the gas-phase reaction AlMe2Et → AlHMe2 + C2H4; transition-state theory on PBE0-D3(BJ) (remark: not checked against measurements; the saddle lies below the separated products); log10[k∞(200 °C)/s⁻¹] -2.0; log10[k∞(300 °C)/s⁻¹] 0.5; log10[k∞(400 °C)/s⁻¹] 2.3